Simulation summary

Formula, Case, Functional, Remark, Arrhenius activation energy for product desorption into the gas phase at 250 °C [eV], log10(A_des / s⁻¹) for the gaseous product at 250 °C, log10 of the desorption rate constant of the gaseous product in s⁻¹ at 250 °C
amorphous SiO2 surface bearing 4.1 OH groups per nm², "reaction O-H* + B2H6 → O-BH2* + BH3* + H2 (with further changes of bonds), supercell area 1.45 nm², p_gas = 10 Pa", transition-state theory on r²SCAN+rVV10, not checked against measurements; one patch of a glass that a learned potential made; other bonds change too; the slab has a lower form, 0.05, 12.4, 11.9